orthorhombic BaLu₂O₄ (Cmcm) by MACE-MPA-0 (machine-learned potential) (remark: without LO-TO splitting) -> highest zone-center phonon 580 cm⁻¹
hexagonal Ag₃In (P6₃/mmc), lattice fixed to that of Pd₃In by PBEsol -> density of states within about 0.2 eV of the Fermi level 0.267 states/eV per atom
tetragonal Cd₂Mg₃Se₆Zn (P-4m2) by r2SCAN -> electron effective mass 0.17 electron masses
orthorhombic AgHg₃ (Cmmm) by HISS -> volume 22.2 Å³ per atom
monoclinic AlCaGaZn₂ (C2) by PBEsol -> density of states within about 0.4 eV of the Fermi level 0.343 states/eV per atom
trigonal CF₂Sc₂ (P-3m1) by PBEsol+SOC -> electron effective mass 0.59 electron masses
PtLiZn (I4mm) by LDA -> volume 12.7 Å³ per atom
AlScN2 (C2/m), +3% biaxial strain in the (100) plane, other dimensions held by PBEsol -> lowest optical phonon at the zone centre (negative if imaginary) 128.7 cm⁻¹, mean electronic relative permittivity 8.342, long-wavelength refractive index (mean over directions) 2.888
orthorhombic CoHf₂N (Cmcm), -2.4% [010] uniaxial strain by PET-MAD-S 1.6 (machine-learned potential) -> energy relative to the unstrained cell 6.663 meV/atom, uniaxial stress, positive in tension -6.509 GPa
LaBiO2Te (I4mm) by PBEsol -> hole mass (harmonic mean over directions) 0.540 m_e, shear modulus (Hill average) 33.60 GPa, Young's modulus (Hill average) 87.49 GPa, elastic constant C11 152.1 GPa, elastic constant C12 51.91 GPa
monoclinic Al₃InS₆ (Cm) by PBEsol -> formation energy -0.92 eV per atom
orthorhombic Se₂TeZn₃ (Imm2) by B3LYP (remark: without LO-TO splitting) -> highest zone-center phonon 199 cm⁻¹